Computed values

tetragonal O4PY
functional: r2SCAN
ratio of the best direction's lattice thermal conductivity to the worst's at 600 K by the Boltzmann equation in r2SCAN: 1.52
lattice thermal conductivity in its worst direction at 600 K by the Boltzmann equation in r2SCAN: 7.09 W/(m K)
mean width of the phonons, as a share of their frequency, at 600 K by the Boltzmann equation in r2SCAN: 2.0 %
lattice thermal conductivity in its best direction at 600 K by the Boltzmann equation in r2SCAN: 10.78 W/(m K)
free path beyond which half of the heat is carried at 600 K by the Boltzmann equation in r2SCAN: 19.6 nm
mean lattice thermal conductivity with one isotope of each element at 600 K by the Boltzmann equation in r2SCAN: 8.33 W/(m K)